With HSE06 hybrid DFT, we obtain for substitutional Mo at the S site in a freestanding 2H-MoS2 monolayer under a tensile biaxial strain of 4% (remark: not checked against measurements) a formation energy when neutral (from bcc Mo and α-S) of 5.05 eV, a formation energy when neutral (Mo-rich) of 3.66 eV and a formation energy when neutral (S-rich) of 7.82 eV.
Calculations on Zn_Sn in free-standing monolayer 1T-SnS2 with rev-vdW-DF2 (remark: not checked against measurements) yield a formation energy when neutral (from hcp Zn and α-Sn) of 1.33 eV.
Calculations on Ag_Pt in free-standing monolayer 1T-PtSe2 with rev-vdW-DF2 (remark: not checked against measurements) yield a formation energy when neutral (from fcc Ag and fcc Pt) of 2.19 eV.
With r2SCAN+rVV10, we obtain for substitutional Cr on the Se site in freestanding 2H-MoSe2 monolayer (remark: a lower bound, as the guest's own compounds aren't counted; not checked against measurements) a formation energy when neutral (Mo-rich, with Cr from bcc Cr) of 2.67 eV and a formation energy when neutral (Se-rich, with Cr from bcc Cr) of 3.70 eV.
Calculations on in-plane N_S + V_S pair in a suspended 2H-WS2 monolayer with HSE06 hybrid DFT (remark: a lower bound, as the guest's own compounds aren't counted; not checked against measurements) yield a formation energy when neutral (W-rich, with N from N2 gas) of 2.33 eV and a formation energy when neutral (S-rich, with N from N2 gas) of 5.07 eV.
Calculations on the Cl adatom defect in free-standing monolayer WSe2 (2H phase) with HSE06 hybrid DFT (remark: not checked against measurements) yield a formation energy when neutral (from Cl2 gas) of 0.62 eV.
With HSE06 hybrid DFT, we obtain for an interstitial of In within the atomic layer of free-standing single-layer InSe (remark: the same atoms are lower as another defect; not checked against measurements) a formation energy when neutral (from solid In) of 2.75 eV, a formation energy when neutral (In-rich) of 2.75 eV and a formation energy when neutral (Se-rich) of 4.04 eV.
With rev-vdW-DF2, we obtain for substrate-free 1L h-BN with one adsorbed Co atom (remark: not checked against measurements) a formation energy when neutral (from hcp Co) of 4.60 eV.
With r2SCAN+rVV10, we obtain for Hf on Mo's site in free-standing monolayer 2H-MoTe2 (remark: a lower bound, as the guest's own compounds aren't counted; not checked against measurements) a formation energy when neutral (Mo-rich, with Hf from hcp Hf) of -0.77 eV and a formation energy when neutral (Te-rich, with Hf from hcp Hf) of -1.43 eV.
Calculations on H-for-Se substitution in a freestanding monolayer of GaSe with HSE06 hybrid DFT (remark: not checked against measurements) yield a formation energy when neutral (from H2 gas and solid Se) of 3.29 eV.
Calculations on Ta_Hf in free-standing monolayer 1T-HfS2 with HSE06 hybrid DFT (remark: not checked against measurements) yield a formation energy when neutral (from bcc Ta and hcp Hf) of 2.40 eV.
With rev-vdW-DF2, we obtain for CH on P's site in free-standing monolayer phosphorene (remark: not checked against measurements) a formation energy when neutral (from graphite, H2 gas and black P) of 0.56 eV and a formation energy when neutral (with P from the monolayer itself and the rest from the elements) of 0.66 eV.
With HSE06 hybrid DFT, we obtain for W_ad on free-standing ML WSi2N4 (remark: not checked against measurements) a formation energy when neutral (from bcc W) of 7.64 eV.